DFT results

Q: What does PBEsol+DMFT give for SrCu₂O₃ [No. 59] (-1% uniaxial strain along [001])?
A: The largest lasting moment of a d shell in the paramagnet is 0.790 μB and the largest instantaneous moment of a d shell is 0.919 μB.